DFT results

Calculations on an H atom (neighbours Zn at 1.63 Å (which has 2 O), Zn at 1.71 Å (3 O); nearest O at 2.58 and 3.10 Å; H at 2.24 Å) at an O vacancy holding two H (charge 0; as two H on metals; the missing O was bonded to 2 Ga and 1 Zn; nearest metals Zn at 1.7 Å, Ga at 2.0 Å, Ga at 2.7 Å, Zn at 2.8 Å and Zn at 3.5 Å) in low-density non-crystalline InGaZnO₄ (mass density 5.24 g/cm³) with HSE06 on r2SCAN geometries (remark: such values missed their lab check, which had only other elements; a learned potential made the glass; includes a lasting rearrangement of the glass) yield a ²H QCC (C_Q) of 0.059 MHz and a η_Q of 0.50.

Calculations on an H atom (of a hydroxyl; nearest O at 0.977 and 3.05 Å; its O has Ga at 1.89 Å (which has 4 O), In at 2.13 Å (5 O)) at interstitial H (charge -1; as a hydroxyl; nearest metals Ga at 2.4 Å, In at 2.6 Å, In at 2.7 Å, Zn at 3.3 Å and In at 3.6 Å) in amorphous InGaZnO_x (In/Ga/Zn molar ratio 3/1/2) with HSE06 on r2SCAN geometries (remark: such values missed their lab check, which had only other elements; a learned potential made the glass; it may ionize in a larger cell; metals trap two of the electrons, and in HSE06 such forms are almost never as stable as charge +1) yield a ²H QCC (C_Q) of 0.267 MHz and a η_Q of 0.10.

With r²SCAN, we obtain for an H atom (neighbours Zn at 1.65 Å (which has 3 O), Zn at 1.87 Å (4 O); nearest O at 2.53 and 2.72 Å) at interstitial H (charge -1; as H on metal; nearest metals Zn at 1.6 Å, Zn at 1.9 Å, Zn at 2.6 Å, Zn at 2.8 Å and Zn at 2.9 Å) in amorphous InGaZnO_x (In/Ga/Zn molar ratio 1/1/4) (remark: such values missed their lab check, which had only other elements; a learned potential made the glass; usually not the lowest form at this charge; includes a lasting rearrangement of the glass) a ²H QCC (C_Q) of 0.055 MHz and a η_Q of 0.27.

With HSE06 on r2SCAN geometries, we obtain for an H atom (of a hydroxyl; nearest O at 0.979 and 1.86 Å; its O has Zn at 2.04 Å (which has 4 O), In at 2.17 Å (6 O), In at 2.24 Å (5 O)) at interstitial H (charge +1; as a hydroxyl; nearest metals Zn at 2.5 Å, In at 2.5 Å, In at 2.7 Å, In at 2.7 Å and In at 2.8 Å) in In-Zn-O in the amorphous phase (In:Zn at. ratio 1:2) (remark: such values missed their lab check, which had only other elements; a learned potential made the glass) a ²H QCC (C_Q) of 0.246 MHz and a η_Q of 0.02.

With HSE06 on r2SCAN geometries, we obtain for an H atom (of a hydroxyl; nearest O at 1.008 and 1.67 Å; its O has In at 2.19 Å (which has 5 O), In at 2.24 Å (6 O), In at 2.32 Å (3 O)) at interstitial H (charge -1; as a hydroxyl; nearest metals In at 2.4 Å, In at 2.6 Å, In at 2.6 Å, In at 2.9 Å and In at 3.0 Å) in In-Zn-O in the amorphous phase (In:Zn at. ratio 5:1) (remark: such values missed their lab check, which had only other elements; a learned potential made the glass; it may ionize in a larger cell; metals trap two of the electrons, and in HSE06 such forms are almost never as stable as charge +1; includes a lasting rearrangement of the glass) a ²H QCC (C_Q) of 0.178 MHz and a η_Q of 0.12.

With r²SCAN, we obtain for an H atom (neighbours Ga at 1.69 Å (which has 3 O), In at 1.98 Å (4 O); nearest O at 2.69 and 2.77 Å) at an O vacancy holding one H (charge +1; as H on metal; the missing O was bonded to 2 In, 1 Ga and 1 Zn; nearest metals Ga at 1.7 Å, In at 2.1 Å, In at 2.6 Å, Zn at 2.6 Å and Ga at 3.7 Å) in amorphous InGaZnO_x (In/Ga/Zn molar ratio 1/3/2) (remark: such values missed their lab check, which had only other elements; a learned potential made the glass) a ²H QCC (C_Q) of 0.061 MHz and a η_Q of 0.34.

Calculations on an H atom (neighbours In at 1.80 Å (which has 4 O), In at 2.29 Å (5 O); nearest O at 2.64 and 2.67 Å) at an O vacancy holding two H (charge +2; as one H on metal and a hydroxyl; the missing O was bonded to 2 In, 1 Ga and 1 Zn; nearest metals In at 1.6 Å, Ga at 2.4 Å, In at 2.5 Å, Zn at 2.8 Å and In at 3.7 Å) in amorphous InGaZnO_x (In/Ga/Zn molar ratio 4/1/1) with LAK on r2SCAN geometries (remark: such values missed their lab check, which had only other elements; a learned potential made the glass) yield a ²H QCC (C_Q) of 0.052 MHz and a η_Q of 0.19.

With LAK on r2SCAN geometries, we obtain for an H atom (neighbours Ga at 1.62 Å (which has 3 O), In at 2.01 Å (5 O); nearest O at 2.65 and 2.71 Å) at an O vacancy holding one H (charge +1; as H on metal; the missing O was bonded to 1 In and 2 Ga; nearest metals Ga at 1.7 Å, In at 2.2 Å, Ga at 2.8 Å, In at 3.4 Å and Ga at 3.6 Å) in amorphous In-Ga oxide (In:Ga = 1:1) (remark: such values missed their lab check, which had only other elements; a learned potential made the glass; includes a lasting rearrangement of the glass) a ²H QCC (C_Q) of 0.084 MHz and a η_Q of 0.17.

Calculations on an H atom (of a hydroxyl; nearest O at 0.992 and 1.71 Å; its O has Zn at 2.07 Å (which has 4 O), Zn at 2.11 Å (4 O), In at 2.23 Å (5 O)) at interstitial H (charge -1; as a hydroxyl; nearest metals Zn at 2.1 Å, In at 2.4 Å, Zn at 2.5 Å, Zn at 2.6 Å and Zn at 2.9 Å) in amorphous InGaZnO_x (In/Ga/Zn molar ratio 5/1/6) with r²SCAN (remark: such values missed their lab check, which had only other elements; a learned potential made the glass; the structure isn't a minimum in HSE06; it may ionize in a larger cell; metals trap two of the electrons, and in HSE06 such forms are almost never as stable as charge +1; includes a lasting rearrangement of the glass) yield a ²H QCC (C_Q) of 0.210 MHz and a η_Q of 0.07.

Calculations on an H atom (neighbours Zn at 1.66 Å (which has 4 O), In at 2.01 Å (4 O); nearest O at 2.61 and 2.62 Å) at interstitial H (charge -1; as H on metal; nearest metals Zn at 1.7 Å, In at 2.0 Å, Zn at 2.4 Å, Ga at 3.2 Å and In at 3.2 Å) in amorphous InGaZnO_x (In/Ga/Zn molar ratio 4/2/3) with HSE06 on r2SCAN geometries (remark: such values missed their lab check, which had only other elements; a learned potential made the glass; usually not the lowest form at this charge) yield a ²H QCC (C_Q) of 0.061 MHz and a η_Q of 0.12.

With LAK on r2SCAN geometries, we obtain for an H atom (neighbours In at 1.89 Å (which has 5 O), In at 2.04 Å (5 O); nearest O at 2.60 and 2.61 Å) at interstitial H (charge -1; as H on metal; nearest metals In at 1.9 Å, In at 2.0 Å, In at 2.9 Å, In at 3.1 Å and In at 3.1 Å) in In₂O₃ in the amorphous state (remark: such values missed their lab check, which had only other elements; a learned potential made the glass; usually not the lowest form at this charge) a ²H QCC (C_Q) of 0.037 MHz and a η_Q of 0.69.

Calculations on an H atom (neighbours In at 1.82 Å (which has 5 O), In at 2.00 Å (5 O); nearest O at 2.74 and 2.76 Å) at an O vacancy holding two H (charge 0; as two H on metals; the missing O was bonded to 3 In; nearest metals In at 2.1 Å, In at 2.1 Å, In at 2.1 Å, Ga at 3.2 Å and Zn at 3.7 Å) in amorphous InGaZnO_x (In/Ga/Zn molar ratio 1/2/1) with r²SCAN (remark: such values missed their lab check, which had only other elements; a learned potential made the glass) yield a ²H QCC (C_Q) of 0.040 MHz and a η_Q of 0.75.

With LAK on r2SCAN geometries, we obtain for an H atom (neighbours Zn at 1.75 Å (which has 3 O), Zn at 1.82 Å (4 O), Zn at 2.17 Å (4 O); nearest O at 2.74 and 2.79 Å) at an O vacancy holding one H (charge +1; as H on metal; the missing O was bonded to 1 In and 3 Zn; nearest metals Zn at 1.9 Å, Zn at 2.0 Å, Zn at 2.2 Å, In at 2.4 Å and Zn at 3.0 Å) in In-Zn-O in the amorphous phase (In:Zn at. ratio 1:1) (remark: such values missed their lab check, which had only other elements; a learned potential made the glass; the sign means little, as η is near 1) a ²H QCC (C_Q) of 0.026 MHz and a η_Q of 0.88.

Calculations on an H atom (of a hydroxyl; nearest O at 0.990 and 1.77 Å; its O has Zn at 1.92 Å (which has 4 O), In at 2.18 Å (5 O)) at interstitial H (charge +1; as a hydroxyl; nearest metals Zn at 2.4 Å, In at 2.5 Å, Ga at 2.5 Å, Ga at 2.5 Å and Zn at 2.6 Å) in amorphous InGaZnO_x (In/Ga/Zn molar ratio 2/1/2) with HSE06 on r2SCAN geometries (remark: such values missed their lab check, which had only other elements; a learned potential made the glass) yield a ²H QCC (C_Q) of 0.217 MHz and a η_Q of 0.02.

Calculations on an H atom (neighbours In at 1.80 Å (which has 4 O); nearest O at 2.62 and 2.65 Å) at interstitial H (charge -1; as H on metal; nearest metals In at 1.8 Å, Ga at 2.4 Å, In at 2.6 Å, In at 3.2 Å and Zn at 3.4 Å) in amorphous InGaZnO_x (In/Ga/Zn molar ratio 2/1/1) with r²SCAN (remark: such values missed their lab check, which had only other elements; a learned potential made the glass; usually not the lowest form at this charge; includes a lasting rearrangement of the glass) yield a ²H QCC (C_Q) of 0.052 MHz and a η_Q of 0.10.

Calculations on an H atom (neighbours In at 1.82 Å (which has 4 O), In at 1.99 Å (5 O); nearest O at 2.92 and 2.93 Å) at an O vacancy holding two H (charge +2; as one H on metal and a hydroxyl; the missing O was bonded to 3 In; nearest metals In at 1.8 Å, In at 2.5 Å, In at 2.7 Å, Zn at 3.3 Å and In at 3.5 Å) in amorphous InGaZnO_x (In/Ga/Zn molar ratio 3/1/1) with LAK on r2SCAN geometries (remark: such values missed their lab check, which had only other elements; a learned potential made the glass) yield a ²H QCC (C_Q) of 0.062 MHz and a η_Q of 0.23.

Calculations on an H atom (neighbours Ga at 1.68 Å (which has 3 O), Zn at 1.92 Å (3 O), In at 2.22 Å (5 O); nearest O at 2.70 and 2.71 Å) at an O vacancy holding one H (charge +1; as H on metal; the missing O was bonded to 1 In, 1 Ga and 2 Zn; nearest metals Zn at 1.9 Å, Ga at 1.9 Å, In at 2.2 Å, Zn at 2.4 Å and In at 3.4 Å) in amorphous InGaZnO_x (In/Ga/Zn molar ratio 1/1/2) with LAK on r2SCAN geometries (remark: such values missed their lab check, which had only other elements; a learned potential made the glass) yield a ²H QCC (C_Q) of 0.052 MHz and a η_Q of 0.45.

With LAK on r2SCAN geometries, we obtain for an H atom (neighbours Ga at 1.56 Å (which has 3 O), Ga at 1.91 Å (4 O); nearest O at 2.39 and 2.49 Å; H at 2.23 Å) at an O vacancy holding two H (charge 0; as two H on metals; the missing O was bonded to 4 Ga; nearest metals Ga at 1.6 Å, Ga at 2.1 Å, Ga at 2.3 Å, Ga at 2.3 Å and Ga at 3.2 Å) in In-Ga-O in the amorphous phase (In:Ga at. ratio 1:2) (remark: such values missed their lab check, which had only other elements; a learned potential made the glass) a ²H QCC (C_Q) of 0.101 MHz and a η_Q of 0.14.

Calculations on an H atom (neighbours Zn at 1.61 Å (which has 3 O), In at 2.11 Å (5 O), In at 2.33 Å (4 O); nearest O at 2.73 and 2.84 Å) at an O vacancy holding one H (charge -1; as H on metal; the missing O was bonded to 2 In and 1 Zn; nearest metals Zn at 1.8 Å, In at 2.1 Å, In at 2.3 Å, In at 3.3 Å and In at 3.4 Å) in amorphous InGaZnO_x (In/Ga/Zn molar ratio 2/1/3) with HSE06 on r2SCAN geometries (remark: such values missed their lab check, which had only other elements; a learned potential made the glass; metals trap two of the electrons, and in HSE06 such forms are almost never as stable as charge +1; includes a lasting rearrangement of the glass) yield a ²H QCC (C_Q) of 0.054 MHz and a η_Q of 0.56.

With LAK on r2SCAN geometries, we obtain for an H atom (neighbours Ga at 1.76 Å (which has 2 O), In at 2.05 Å (5 O); nearest O at 2.72 and 2.77 Å) at an O vacancy holding one H (charge -1; as H on metal; the missing O was bonded to 3 In and 1 Ga; nearest metals In at 2.1 Å, Ga at 2.2 Å, In at 2.5 Å, In at 2.7 Å and In at 3.7 Å) in In-Ga-O in the amorphous phase (In:Ga at. ratio 3:1) (remark: such values missed their lab check, which had only other elements; a learned potential made the glass; it may ionize in a larger cell; metals trap two of the electrons, and in HSE06 such forms are almost never as stable as charge +1) a ²H QCC (C_Q) of 0.055 MHz and a η_Q of 0.11.

Calculations on an H atom (neighbours Zn at 1.62 Å (which has 3 O), Zn at 1.76 Å (3 O), In at 2.20 Å (5 O); nearest O at 2.49 and 2.53 Å) at interstitial H (charge -1; as H on metal; nearest metals Zn at 1.6 Å, Zn at 1.8 Å, In at 2.2 Å, Zn at 2.6 Å and Zn at 3.4 Å) in In-Zn-O in the amorphous phase (In:Zn at. ratio 1:3) with r²SCAN (remark: such values missed their lab check, which had only other elements; a learned potential made the glass; usually not the lowest form at this charge; includes a lasting rearrangement of the glass) yield a ²H QCC (C_Q) of 0.064 MHz and a η_Q of 0.53.

Calculations on an H atom (of a hydroxyl; nearest O at 0.994 and 1.58 Å; its O has Ga at 1.86 Å (which has 4 O), Zn at 1.93 Å (4 O)) at interstitial H (charge -1; as a hydroxyl; nearest metals Ga at 2.4 Å, Zn at 2.6 Å, In at 2.8 Å, In at 2.9 Å and Ga at 3.2 Å) in amorphous InGaZnO_x (In/Ga/Zn molar ratio 1/4/1) with LAK on r2SCAN geometries (remark: such values missed their lab check, which had only other elements; a learned potential made the glass; metals trap two of the electrons, and in HSE06 such forms are almost never as stable as charge +1) yield a ²H QCC (C_Q) of 0.198 MHz and a η_Q of 0.10.

Calculations on an H atom (of a hydroxyl; nearest O at 0.985 and 1.85 Å; its O has Zn at 1.99 Å (which has 4 O), In at 2.12 Å (6 O), In at 2.55 Å (6 O)) at interstitial H (charge +1; as a hydroxyl; nearest metals Zn at 2.5 Å, Zn at 2.7 Å, Ga at 2.8 Å, In at 2.8 Å and In at 2.9 Å) in amorphous InGaZnO_x (In/Ga/Zn molar ratio 2/2/1) with LAK on r2SCAN geometries (remark: such values missed their lab check, which had only other elements; a learned potential made the glass) yield a ²H QCC (C_Q) of 0.234 MHz and a η_Q of 0.04.

With LAK on r2SCAN geometries, we obtain for an H atom (neighbours Zn at 1.64 Å (which has 3 O), Zn at 1.69 Å (3 O); nearest O at 2.43 and 2.52 Å) at interstitial H (charge -1; as H on metal; nearest metals Zn at 1.6 Å, Zn at 1.7 Å, Ga at 2.3 Å, Zn at 2.9 Å and Zn at 3.0 Å) in amorphous InGaZnO_x (In/Ga/Zn molar ratio 1/3/6) (remark: such values missed their lab check, which had only other elements; a learned potential made the glass; usually not the lowest form at this charge) a ²H QCC (C_Q) of 0.053 MHz and a η_Q of 0.87.

Calculations on an H atom (of a hydroxyl; nearest O at 0.975 and 2.07 Å; its O has Zn at 2.05 Å (which has 4 O), Zn at 2.06 Å (3 O), Zn at 2.22 Å (4 O)) at an O vacancy holding two H (charge +2; as one H on metal and a hydroxyl; the missing O was bonded to 4 Zn; nearest metals Zn at 2.1 Å, Zn at 2.2 Å, Zn at 2.3 Å, Zn at 2.8 Å and Zn at 3.7 Å) in Ga-Zn-O in the amorphous phase (Ga:Zn at. ratio 1:5) with LAK on r2SCAN geometries (remark: such values missed their lab check, which had only other elements; a learned potential made the glass) yield a ²H QCC (C_Q) of 0.267 MHz and a η_Q of 0.03.

With r²SCAN, we obtain for an H atom (neighbours Ga at 1.55 Å (which has 4 O), Ga at 2.04 Å (4 O); nearest O at 2.47 and 2.53 Å) at an O vacancy holding one H (charge -1; as H on metal; the missing O was bonded to 3 Ga; nearest metals Ga at 2.1 Å, Ga at 2.2 Å, Ga at 2.3 Å, Ga at 3.1 Å and Ga at 3.7 Å) in amorphous In-Ga oxide (In:Ga = 1:5) (remark: such values missed their lab check, which had only other elements; a learned potential made the glass; metals trap two of the electrons, and in HSE06 such forms are almost never as stable as charge +1; includes a lasting rearrangement of the glass) a ²H QCC (C_Q) of 0.096 MHz and a η_Q of 0.04.